Calculations on a Ga atom (bonded to 4 O; 3.62 Å from the defect) at interstitial H (charge -1; as a hydroxyl; nearest metals Ga at 2.3 Å, Ga at 2.8 Å, Ga at 2.8 Å, Ga at 2.8 Å and Ga at 3.2 Å) in amorphous In-Ga oxide (In:Ga = 1:5) with r2SCAN meta-GGA (remark: such values missed their lab check; a learned potential made the glass; the structure isn't a minimum in HSE06; metals trap two of the electrons, and in HSE06 such forms are almost never as stable as charge +1; the sign means little, as η is near 1) yield a ⁷¹Ga quadrupolar coupling constant C_Q of 26.0 MHz and a ηQ of 0.94.